Calculated properties

Calculations on an inhibitor layer of pyridine (bound by pyridine → pyridine*) on bare Ru(0001) (1.57 nm² cell) with r²SCAN+rVV10 (remark: this method missed its lab check on layers' densities and losses) yield a full-layer coverage, until sites run out or further molecules gain over 1.1 eV less than the first of 2.5 molecules per nm². With ωB97M-V//r²SCAN+rVV10, we obtain for an inhibitor layer of chlorotrimethylsilane (bound by SiMe3Cl + H* → SiC3H9* + HCl) on amorphous SiO2 with a methylated surface, used as a model of SiOCH, having 2.8 Si-CH3 and 1.4 OH per square nanometer (supercell area of 1.45 nm²) (remark: r2SCAN+rVV10 missed its lab check on layers' densities and losses; another form might fill its gaps; one patch of a glass that a learned potential made; the slab may have a lower form; this layer may not form) a full-layer coverage, until sites run out or further molecules gain over 0.5 eV less than the first of 0.7 molecules per nm². With r²SCAN+rVV10, we obtain for an inhibitor layer of imidazole (bound by imidazole → C3H3N2* + ½ H2) on bare Mo(110) (1.54 nm² cell) (remark: this method missed its lab check on layers' densities and losses) a full-layer coverage, until sites run out or further molecules gain over 2.0 eV less than the first of 5.9 molecules per nm². Calculations on an inhibitor layer of (dimethylamino)trimethylsilane (bound by SiMe3(NMe2) → SiC4H12N* + CH3*) on bare amorphous Al2O3 surface (supercell area of 1.11 nm²) with r²SCAN+rVV10 (remark: this method missed its lab check on layers' densities and losses; one more molecule would fit; one patch of a glass that a learned potential made) yield a full-layer coverage, until sites run out or further molecules gain over 0.9 eV less than the first of 0.9 molecules per nm².